A surface Y atom (bonded to 5 O, and to O of the adsorbate; 0.8 Å below the adsorbate-free surface's top heavy atom; one of 2 alike) beside reacted EtOH (split into C2H5O (on Y) and H (on O)) on clean bixbyite Y₂O₃(111) surface (areal coverage of 0.52 per square nanometer) was studied in PBEsol ΔSCF on r2SCAN+rVV10 geometries (remark: its lab check passed, but had no case like this; other products may be lower; less sure for a transition metal in a compound), where its Y 3d5/2 CLS relative to the substrate component equals 0.29 eV.